Computed values

We ran r²SCAN+rVV10 on Ag3Co4Ir(11-20) surface (P3m1) (4.0 Å thick) and found that its work function is 4.39 eV.
We ran r²SCAN on neutral interstitial argon in CoIrSi2Sr2 (P-4m2) (supercell size: 24 atoms) and found that its largest shift of a host atom is 0.211 Å.
When CsKSnF6 (P3m1) is calculated with TPSS (remark: doubtful: the cell and its end members may not have kept one structure), the energy of mixing from K2SnF6 and Cs2SnF6 in the P-3m1 structure is 11.48 meV/atom.
When PbSSeSn(10-10) surface (R-3m) (6.0 Å thick) is calculated with r²SCAN, the ionization energy is 4.97 eV.
We ran r²SCAN on a (010) film of PtPd4Bi (about 8 Å thick (on the ordered crystal's own axes), with Zn for the outermost Pd) and found that its work function is 4.14 eV.
We ran HSE06 on the (001) surface of BaPt4B4 (I4/m) (5.3 Å film) and found that its calculated band gap is 0.00 eV.
When an aluminum substitutional on cobalt in CoV (Pm-3m) (1 out of 16) is calculated with r²SCAN, the substitution energy is 0.16 eV.
When Co3Cu5 (P2/m) is calculated with PBEsol+DMFT, the largest lasting moment of a d shell in the paramagnet is 1.054 μB, the largest instantaneous moment of a d shell is 1.646 μB and the mass enhancement of the quasiparticles is 2.909.